| crystal | system | functional | remark | result |
|---|---|---|---|---|
| amorphous Ga-Zn oxide (Ga:Zn = 5:1) | Ga atom (bonded to 5 O; 3.66 Å from the defect) at interstitial H (charge -1; as a hydroxyl; nearest metals Ga at 2.4 Å, Ga at 2.6 Å, Ga at 2.6 Å, Ga at 2.8 Å and Zn at 2.8 Å) | LAK on r2SCAN geometries | such values missed their lab check; a learned potential made the glass; it may ionize in a larger cell; metals trap two of the electrons, and in HSE06 such forms are almost never as stable as charge +1; includes a lasting rearrangement of the glass | ⁷¹Ga quadrupolar coupling constant C_Q 18.3 MHz |
| amorphous In-Ga-Zn-O (In:Ga:Zn = 2:1:2) | Ga atom (bonded to 4 O; to 5 O without the defect; 3.89 Å from the defect) at an O vacancy (charge +2; the missing O was bonded to 2 In, 1 Ga and 1 Zn; nearest metals Zn at 1.9 Å, Ga at 2.0 Å, In at 2.4 Å, In at 2.6 Å and Ga at 3.3 Å) | LAK on r2SCAN geometries | such values missed their lab check; a learned potential made the glass | ⁷¹Ga quadrupolar coupling constant C_Q -21.7 MHz |
| amorphous In-Ga-Zn-O (In:Ga:Zn = 1:3:2) | Ga atom (bonded to 4 O at 1.79 to 1.89 Å), pristine, quenched model 7 | r2SCAN with semicore states | such values missed their lab check; a learned potential made the glass | ⁷¹Ga quadrupolar coupling constant C_Q -27.2 MHz |
| amorphous In-Ga mixed oxide with a molar In-to-Ga ratio of 1:1 | Ga atom (bonded to 4 O; 3.79 Å from the defect) at interstitial H (charge +1; as a hydroxyl; nearest metals Ga at 2.4 Å, In at 2.6 Å, In at 2.6 Å, In at 2.9 Å and In at 3.2 Å) | HSE06 on r2SCAN geometries | such values missed their lab check; a learned potential made the glass | ⁷¹Ga quadrupolar coupling constant C_Q -26.1 MHz |
| amorphous Ga₂O₃ (a-Ga₂O₃) | Ga atom (bonded to 4 O; 3.51 Å from the defect) at interstitial H (charge -1; as a hydroxyl; nearest metals Ga at 2.4 Å, Ga at 2.4 Å, Ga at 2.8 Å, Ga at 3.2 Å and Ga at 3.4 Å) | HSE06 on r2SCAN geometries | such values missed their lab check; a learned potential made the glass; metals trap two of the electrons, and in HSE06 such forms are almost never as stable as charge +1; includes a lasting rearrangement of the glass; the sign means little, as η is near 1 | ⁷¹Ga quadrupolar coupling constant C_Q -13.5 MHz |
| amorphous In-Ga-Zn oxide (In:Ga:Zn = 1:1:4) | Ga atom (bonded to 5 O at 1.87 to 2.04 Å), defect-free, quenched sample 3 | r2SCAN with semicore states | such values missed their lab check; a learned potential made the glass | ⁷¹Ga quadrupolar coupling constant C_Q -14.1 MHz |
| non-crystalline InGaZnO₄ formed by cooling at 270 kelvin per picosecond | Ga atom (bonded to 4 O; 3.50 Å from the defect) at interstitial H (charge -1; as a hydroxyl; nearest metals In at 2.5 Å, In at 2.5 Å, In at 2.8 Å, Zn at 2.8 Å and In at 3.0 Å) | LAK on r2SCAN geometries | such values missed their lab check; a learned potential made the glass; metals trap two of the electrons, and in HSE06 such forms are almost never as stable as charge +1 | ⁷¹Ga quadrupolar coupling constant C_Q 27.6 MHz |
| amorphous In-Ga-Zn oxide (In:Ga:Zn = 1:3:6) | Ga atom (with a share of the trapped electrons; neighbours O at 1.91, 1.92 and 1.96 Å; nearest metal Zn at 2.49 Å; 1.54 Å from the defect) at an O vacancy holding one H (charge -1; as H on metal; the missing O was bonded to 1 Ga and 2 Zn; nearest metals Ga at 1.5 Å, Zn at 1.7 Å, Zn at 1.8 Å, Zn at 2.7 Å and Ga at 3.3 Å) | HSE06 on r2SCAN geometries | such values missed their lab check; a learned potential made the glass; metals trap two of the electrons, and in HSE06 such forms are almost never as stable as charge +1 | ⁷¹Ga quadrupolar coupling constant C_Q -23.9 MHz; η (EFG) 0.36 |
| amorphous In-Ga-Zn oxide (In:Ga:Zn = 4:1:1) | Ga atom (neighbours O at 1.87, 1.90 and 2.00 Å; H at 1.58 Å; nearest metal In at 3.05 Å; 1.58 Å from the defect) at an O vacancy holding one H (charge +1; as H on metal; the missing O was bonded to 1 In and 2 Ga; nearest metals Ga at 1.8 Å, In at 2.3 Å, Ga at 2.7 Å, In at 3.6 Å and In at 3.6 Å) | DFT (r2SCAN) | such values missed their lab check; a learned potential made the glass | ⁷¹Ga quadrupolar coupling constant C_Q 29.0 MHz; η (EFG) 0.41 |
| amorphous In-Ga-Zn-O (In:Ga:Zn = 1:1:2) | Ga atom (bonded to 4 O; 3.88 Å from the defect) at an O vacancy holding two H (charge 0; as two H on metals; the missing O was bonded to 2 In and 2 Zn; nearest metals Zn at 1.8 Å, In at 2.2 Å, In at 2.4 Å, Zn at 3.0 Å and Ga at 3.4 Å) | HSE06 on r2SCAN geometries | such values missed their lab check; a learned potential made the glass | ⁷¹Ga quadrupolar coupling constant C_Q 22.0 MHz |
| amorphous In-Ga-Zn-O (In:Ga:Zn = 2:2:1) | Ga atom (bonded to 4 O at 1.79 to 1.89 Å), pristine, quenched model 4 | DFT (r2SCAN) | such values missed their lab check; a learned potential made the glass | ⁷¹Ga quadrupolar coupling constant C_Q -12.7 MHz; η (EFG) 0.47 |
| amorphous In-Ga mixed oxide with a molar In-to-Ga ratio of 1:5 | Ga atom (bonded to 4 O; 3.08 Å from the defect) at interstitial H (charge +1; as a hydroxyl; nearest metals Ga at 2.5 Å, Ga at 2.5 Å, Ga at 2.7 Å, Ga at 2.8 Å and Ga at 3.1 Å) | LAK on r2SCAN geometries | such values missed their lab check; a learned potential made the glass | ⁷¹Ga quadrupolar coupling constant C_Q -15.7 MHz |
| amorphous In-Ga-Zn-O (In:Ga:Zn = 2:1:1) | Ga atom (neighbours O at 1.91, 1.95, 1.98 and 2.02 Å; H at 1.67 Å; nearest metal Ga at 2.89 Å; 1.67 Å from the defect) at an O vacancy holding one H (charge +1; as H on metal; the missing O was bonded to 2 Ga and 1 Zn; nearest metals Ga at 1.9 Å, Zn at 1.9 Å, Ga at 2.4 Å, Ga at 2.4 Å and Ga at 3.4 Å) | HSE06 on r2SCAN geometries | such values missed their lab check; a learned potential made the glass | ⁷¹Ga quadrupolar coupling constant C_Q 6.3 MHz; η (EFG) 0.71 |
| amorphous In-Ga oxide (In:Ga = 1:2) | Ga atom (bonded to 5 O at 1.84 to 2.10 Å), defect-free, quenched sample 1 | LAK on r2SCAN geometries | such values missed their lab check; a learned potential made the glass | ⁷¹Ga quadrupolar coupling constant C_Q -13.8 MHz |
| amorphous In-Ga-Zn-O (In:Ga:Zn = 1:4:1) | Ga atom (bonded to 4 O at 1.79 to 1.86 Å), pristine, quenched model 2 | r2SCAN with semicore states | such values missed their lab check; a learned potential made the glass; the sign means little, as η is near 1 | ⁷¹Ga quadrupolar coupling constant C_Q -19.0 MHz |
| amorphous In-Ga-Zn-O (In:Ga:Zn = 4:2:3) | Ga atom (bonded to 4 O at 1.84 to 1.88 Å), pristine, quenched model 2 | HSE06 on r2SCAN geometries | such values missed their lab check; a learned potential made the glass | ⁷¹Ga quadrupolar coupling constant C_Q -8.5 MHz |